Calculations on the Na interstitial (Na_i) in WO3 (tungsten trioxide) (P2_1/c) with DFT (r2SCAN) yield a Bader charge on Na for defect charge state q = +1 of 0.89 e. With CCSD(T)//PBE0-D3(BJ), we obtain for the gas-phase reaction ZrMe4 + HF → ZrMe3F + CH4 (remark: not checked against measurements) a ΔH_rxn at 298 K of -233.5 kJ/mol. With DD-PBE0 on HSE06 geometries, we obtain for F at a substitutional site (FC) in diamond (carbon) (charge -2, spin 1/2, about Cs symmetry, nucleus: C with 4 C at 1.48 to 1.56 Å, 1.48 Å from the atom with the most spin, mean of 2 alike) a carbon-13 contact hyperfine coupling of -20.3 MHz, a dipolar part of the ¹³C hyperfine interaction, (A∥ − A_iso)/2 of 1.00 MHz and a spin density integrated over the atom's Voronoi cell of -0.005 electrons. Calculations on the formation of [AlCl(H2O)5]²⁺ from [Al(H2O)6]³⁺ and Cl⁻ in aqueous solution with release of H2O with DLPNO-CCSD(T)/CBS//B3LYP-D4 plus ωB97M-V/SMD solvation with no outer waters (remark: the same calculation in ωB97M-V/SMD missed its lab check; the method's mean absolute error on like measurements is 9.5 log units) yield a log10 of the complex formation constant at 25 °C of 8.0. Calculations on an O atom (bonded to 2 Ga and 1 Zn at 1.85 to 1.99 Å) in amorphous oxide of Ga and Zn in the atomic ratio 2:1 (pristine, quenched model 2) with r2SCAN with semicore states (remark: such values missed their lab check; a learned potential made the glass) yield an oxygen-17 quadrupolar coupling C_Q of 5.41 MHz. Calculations on diffusion of the Si self-interstitial along the coincidence interface of tetragonal MoSi2(110) with N-terminated WC-type TaN(0001) (matched at 4:9 surface cells, rotated by 0.1°, TaN strained by 2.8% and 2.5%) with DFT (r2SCAN) (remark: this method missed its lab check; an idealized interface) yield a defect segregation energy with respect to bulk MoSi2 (negative = bound) of -6.63 eV. With CCSD(T)//ωB97X-D3(BJ), we obtain for the gas-phase dissociative electron attachment e⁻ + SiH3(iBu) → SiH2(iBu) + H⁻ (remark: not checked against measurements) a 0 K thermochemical threshold energy of 3.20 eV. With HSE06-D3//r2SCAN+rVV10, we obtain for W(CO)6 adsorbed on fluorinated monoclinic HfO2(001) with 7.6 bridging F per nm² (undissociated, 0.95 molecules/nm²) (remark: not checked against measurements; one of several forms of this termination; the surface is metastable, as it has a lower form) an adsorption energy, negative when adsorption is favourable of -1.04 eV.